[r²SCAN+rVV10] bare non-crystalline InGaZnO₄, surface In atom (bonded to 4 O, and to F of the adsorbate; 1.0 Å below the adsorbate-free surface's top heavy atom) beside intact adsorbed XeF2, coverage 0.86 per nm² (remark: one small patch, and a learned potential made the glass; at best metastable, as a reacted form is lower): length of the shortest indium–oxygen bond = 1.99 Å, longest In–O bond = 2.33 Å, r(In_surf–F_ads) = 2.38 Å
[r²SCAN+rVV10] bare bixbyite In2O3(111), surface In atom (bonded to 5 O, and to N of the adsorbate; 0.7 Å below the adsorbate-free surface's top heavy atom; one of 2 alike) beside the adsorbed product of the step SiMe3(NMe2) → SiMe3* + NMe2*, coverage 0.56 per nm² (remark: the product may have lower forms): length of the shortest indium–oxygen bond = 2.15 Å, longest In–O bond = 2.40 Å, r(In_surf–N_ads) = 2.36 Å